CH2CH(O)CHCH adsorbed on Mo(110)
functional: rev-vdW-DF2
shortest bond from adsorbate C to surface Mo: 2.21 Å
shortest bond from adsorbate O to surface Mo: 2.09 Å
longest C-C bond length within the adsorbate: 1.58 Å
C-O bond length within the adsorbate: 1.44 Å